Calculated properties

Task: estimate the r²SCAN result for SnTi2S in R3m, no. 160.
Answer: field gradient Vzz (Sn) -21.5 ×10²¹ V/m², field gradient's asymmetry (Sn) 0.00, field gradient Vzz (S) -0.39 ×10²¹ V/m², field gradient's asymmetry (S) 0.00, quadrupole coupling size (S) 0.659 MHz and highest NQR line (S) 0.329 MHz